Calculated properties

cubic ReAg3O4Se (P2_13) | r2SCAN (remark: no self-trapped carrier was found) | electron self-trapping energy 0.00 eV
Ra3TeO6 (P-1) | r2SCAN | electron self-trapping energy 0.69 eV | depth of the self-trapped electron's level 2.19 eV | self-trapping energy of an electron on a metal or metalloid 0.69 eV
orthorhombic V2Hf2O9 (Cmce) | r2SCAN | electron self-trapping energy 0.87 eV | depth of the self-trapped electron's level 1.94 eV | self-trapping energy of an electron on a metal or metalloid 0.87 eV
monoclinic La2TaO6H (P2_1) | r2SCAN | electron self-trapping energy 0.73 eV | depth of the self-trapped electron's level 1.81 eV | depth of the level of an electron self-trapped on Ta 1.81 eV
Li4V2O7 (P212121) | r2SCAN | electron self-trapping energy 1.01 eV | depth of the self-trapped electron's level 2.18 eV | self-trapping energy of an electron on a metal or metalloid 1.01 eV
Mg3MoO6 (R-3) | r2SCAN | electron self-trapping energy 0.70 eV | depth of the self-trapped electron's level 1.64 eV | self-trapping energy of an electron on a metal or metalloid 0.70 eV
orthorhombic VTaO5 (Pnma) | r2SCAN | electron self-trapping energy 0.19 eV | depth of the self-trapped electron's level 1.09 eV
tetragonal SrTiO3 (I4/mcm) | r²SCAN+rVV10 (remark: no self-trapped carrier was found) | electron self-trapping energy 0.00 eV
orthorhombic lanthanum orthotantalate (Pna2_1) | r2SCAN | electron self-trapping energy 0.11 eV | depth of the self-trapped electron's level 0.71 eV
V2O5 (P4122) | r2SCAN | electron self-trapping energy 0.14 eV | depth of the self-trapped electron's level 0.61 eV
KMoO3(OH) (P212121) | r2SCAN | electron self-trapping energy 1.79 eV | depth of the self-trapped electron's level 3.49 eV | depth of the level of an electron self-trapped on Mo 3.49 eV
rhombohedral vanadium(V) fluoride (R3c) | r²SCAN+rVV10 | electron self-trapping energy 1.14 eV | depth of the self-trapped electron's level 2.39 eV | self-trapping energy of an electron on a metal or metalloid 1.14 eV
tetragonal scandium orthotantalate (I4_1md) | r2SCAN | electron self-trapping energy 0.27 eV | depth of the self-trapped electron's level 0.79 eV
orthorhombic WBiCaNaO6 (Pna2_1) | r2SCAN | electron self-trapping energy 0.99 eV | depth of the self-trapped electron's level 2.52 eV | self-trapping energy of an electron on a metal or metalloid 0.99 eV
monoclinic Ta3TbO9 (C2/m) | r2SCAN (remark: no self-trapped carrier was found) | electron self-trapping energy 0.00 eV
monoclinic vanadyl arsenate (P2_1/c) | r²SCAN+rVV10 | electron self-trapping energy 0.60 eV | depth of the self-trapped electron's level 1.33 eV | self-trapping energy of an electron on a metal or metalloid 0.60 eV
monoclinic Nb3Pb2AgO10 (Cm) | r2SCAN | electron self-trapping energy 0.17 eV | depth of the self-trapped electron's level 0.62 eV
monoclinic dipotassium dimolybdate (C2/m) | r2SCAN | electron self-trapping energy 0.63 eV | depth of the self-trapped electron's level 1.53 eV | depth of the level of an electron self-trapped on Mo 1.53 eV
tetragonal WAl2O6 (P4_2/mnm) | r2SCAN | electron self-trapping energy 0.27 eV | depth of the self-trapped electron's level 1.15 eV
La3InO6 (R-3) | r2SCAN | electron self-trapping energy 0.46 eV | depth of the self-trapped electron's level 1.99 eV | self-trapping energy of an electron on a metal or metalloid 0.46 eV
orthorhombic Ta6Bi6SrBa2O27 (Immm) | r2SCAN (remark: no self-trapped carrier was found) | electron self-trapping energy 0.00 eV | self-trapping energy of an electron on a metal or metalloid 0.00 eV
orthorhombic zinc metatitanate (Fddd) | r2SCAN | electron self-trapping energy 0.29 eV | depth of the self-trapped electron's level 1.09 eV | depth of the level of an electron self-trapped on Ti 1.09 eV
WO3 (Pbcm) | r2SCAN (remark: no self-trapped carrier was found) | electron self-trapping energy 0.00 eV
baddeleyite-type tantalum oxide nitride | r2SCAN (remark: no self-trapped carrier was found) | electron self-trapping energy 0.00 eV
orthorhombic Ti2Au2AgLiO6 (Ama2) | r2SCAN (remark: no self-trapped carrier was found) | electron self-trapping energy 0.00 eV
foordite (tin niobate) | r2SCAN | electron self-trapping energy 0.21 eV | depth of the self-trapped electron's level 0.87 eV
triclinic TaZnO3 (P-1) | r2SCAN (remark: no self-trapped carrier was found) | electron self-trapping energy 0.00 eV | self-trapping energy of an electron on a metal or metalloid 0.00 eV
monoclinic Zr4O6(OH)4·H2O (C2/c) | r²SCAN+rVV10 | electron self-trapping energy 0.33 eV | depth of the self-trapped electron's level 0.97 eV
B-ditantalum pentoxide | r2SCAN (remark: no self-trapped carrier was found) | electron self-trapping energy 0.00 eV | self-trapping energy of an electron on a metal or metalloid 0.00 eV
trigonal TiPb2Ba3O9 (P-3m1) | r2SCAN (remark: no self-trapped carrier was found) | electron self-trapping energy 0.00 eV
triclinic TlGa9O10H10F20 (P-1) | r2SCAN | electron self-trapping energy 1.06 eV | depth of the self-trapped electron's level 2.61 eV
triclinic V4SnO12 (P-1) | r2SCAN | electron self-trapping energy 0.32 eV | depth of the self-trapped electron's level 0.90 eV | depth of the level of an electron self-trapped on V 0.90 eV